Simulation summary

Formula; Case; Method; Remark; Result
gas-phase dissociative electron attachment e⁻ + 4-MeOC6H4NH2 → C6H6NO (SMILES Nc1ccc([O])cc1) + CH3⁻; parent molecule: 4-methoxyaniline; CCSD(T)//ωB97X-D3(BJ); not checked against measurements; minimum energy thermochemically required for the reaction at 0 K 2.40 eV
one Ca atom on free-standing monolayer InSe with one Se vacancy in the upper face; -; RPBE on r²SCAN+rVV10 geometries; the same calculation in r2SCAN+rVV10 missed its lab check; "energy of the transition state for crossing the sheet, with the free atom as zero -0.63 eV; energy at the top of the pass-through path measured from the adatom state on the pristine monolayer 0.32 eV"
adsorbate-free Au(111); Cl atom (bonded to 3 Au of the surface) of the adsorbed product of the step TiCl4 → TiCl3* + Cl*, at a coverage of 0.86/nm²; r²SCAN ΔSCF on r²SCAN+rVV10 geometries; "not checked against measurements; the real surface's full reconstruction is left out; the product may have lower forms"; "ΔBE(Cl 2p3/2) vs. Cl bonded to Ti in TiCl₄(g) (adsorbate-free surface work function Φ added) -3.43 eV; Cl 2p3/2 BE shift, initial-state part (adsorbate-free surface WF added, reference: Cl bonded to Ti in gas-phase TiCl₄) -0.39 eV; electronic relaxation part of the work-function-corrected chlorine 2p3/2 XPS shift vs. Cl attached to Ti in TiCl₄ vapour (Φ of the adsorbate-free surface added) -3.04 eV"
MeOH adsorbed on bare α-Al2O3(1-102); non-dissociative adsorption, θ = 0.82 nm⁻²; ωB97M-V//r²SCAN+rVV10; -; adsorption energy (negative if bound) -1.76 eV